Pt2Mg3Y [Pmc2_1, #26]; r²SCAN; real part ε_1 of the complex permittivity for 633 nm light: -8.4; ε″(633 nm): 18
Ga5ZnRu6 [Cmmm, #65], Ru-99 Mossbauer data; r²SCAN; site-averaged isomer shift δ_IS (rel. to Ru metal): -0.57 mm/s
Cs2GeBr5F [I4mm, #107]; r2SCAN+rVV10 shifted to the HSE06 gap; ordinary refractive index at 589 nm: 1.92; index of refraction along c at a wavelength of 589 nm: 1.88
Ru4BaB4 [P4_2/n, #86]; r²SCAN; maximum ρλ over the transport axes: 23.9 ×10⁻¹⁶ Ω m²